Calculated properties

CaFe2O4-type BaGd₂O₄
functional: r2SCAN with the gap of HSE06, with independent particles
optical constant k of the film at 365 nm: 0.00
film RI at 365 nm: 2.11

Sr3LaNb3O12 (space group R3)
functional: r2SCAN with the gap of HSE06, with independent particles
optical constant k of the film at 365 nm: 0.00
film RI at 365 nm: 2.26

cubic silver oxide (space group No. 224)
functional: r2SCAN with the gap of HSE06, with independent particles
optical constant k of the film at 365 nm: 0.16
film RI at 365 nm: 3.14

Re2N (space group P63/mmc)
functional: r2SCAN, with independent particles
optical constant k of the film at 365 nm: 2.45
film RI at 365 nm: 3.91

Sc₄Mg₃Fe (space group No. 229)
functional: r2SCAN, with independent particles
optical constant k of the film at 365 nm: 2.25
film RI at 365 nm: 1.48

GdIr₂Si₂ (space group No. 129)
functional: r2SCAN+rVV10, with independent particles
optical constant k of the film at 365 nm: 2.11
film RI at 365 nm: 2.40

KCu2Se2 (space group I4/mmm)
functional: r2SCAN+rVV10, with independent particles
optical constant k of the film at 365 nm: 0.29
film RI at 365 nm: 2.66

Na₂PtTe₂ (space group No. 36)
functional: r2SCAN+rVV10 with the gap of HSE06, with independent particles
optical constant k of the film at 365 nm: 1.57
film RI at 365 nm: 2.78